1. diamond cubic Si (Fd-3m), point defect S(Si), spin magnetic moments of 0 and 1 μB in charge states +2 and +1, respectively: HISS (remark: such values missed their lab check) reorganisation energy λ for q = +2, starting at the q = +1 equilibrium geometry 0.03 eV, Huang–Rhys factor on the q = +2 potential energy surface, starting from the q = +1 structure 0.78, effective phonon energy ħΩ in charge state +2, along the +2/+1 configuration coordinate 38 meV, reorganisation energy λ for q = +1, starting at the q = +2 equilibrium geometry 0.03 eV, Huang–Rhys factor on the q = +1 potential energy surface, starting from the q = +2 structure 0.78, effective phonon energy ħΩ in charge state +1, along the +2/+1 configuration coordinate 38 meV
2. alpha-Ge, point defect Hg(Ge), spin magnetic moments of 2 and 1 μB in charge states 0 and -1, respectively: DD-r2SCAN (remark: the spin is unsure; depends on the cell's size; such values missed their lab check) reorganisation energy λ for q = 0, starting at the q = -1 equilibrium geometry 0.03 eV, Huang–Rhys factor on the q = 0 potential energy surface, starting from the q = -1 structure 2.4, effective phonon energy ħΩ in charge state 0, along the 0/-1 configuration coordinate 13 meV, reorganisation energy λ for q = -1, starting at the q = 0 equilibrium geometry 0.04 eV, Huang–Rhys factor on the q = -1 potential energy surface, starting from the q = 0 structure 2.6, effective phonon energy ħΩ in charge state -1, along the 0/-1 configuration coordinate 14 meV
3. c-In2O3, Vac(O)-H(i) complex, spin magnetic moments of 0 and 1 μB in charge states +3 and +2, respectively: HISS (remark: one charge is never the lowest (negative U); the pair isn't bound at some charges; such values missed their lab check) reorganisation energy λ for q = +3, starting at the q = +2 equilibrium geometry 0.79 eV, Huang–Rhys factor on the q = +3 potential energy surface, starting from the q = +2 structure 25, effective phonon energy ħΩ in charge state +3, along the +3/+2 configuration coordinate 25 meV, effective phonon energy ħΩ in charge state +2, along the +3/+2 configuration coordinate 21 meV
4. InGaZnO4 (P2/m), N on O's site, with its cations ordered, on the O site with 2 Ga + 2 Zn neighbours at a mean 1.99 Å, net spin 2 μB at charge +1 and 1 μB at charge 0, in a metastable form at charge 0: hybrid DFT (HSE06) (remark: one charge is never the lowest (negative U); such values missed their lab check) reorganisation energy λ for q = +1, starting at the q = 0 equilibrium geometry 0.73 eV, Huang–Rhys factor on the q = +1 potential energy surface, starting from the q = 0 structure 19, effective phonon energy ħΩ in charge state +1, along the +1/0 configuration coordinate 30 meV, reorganisation energy λ for q = 0, starting at the q = +1 equilibrium geometry 0.86 eV, Huang–Rhys factor on the q = 0 potential energy surface, starting from the q = +1 structure 21, effective phonon energy ħΩ in charge state 0, along the +1/0 configuration coordinate 34 meV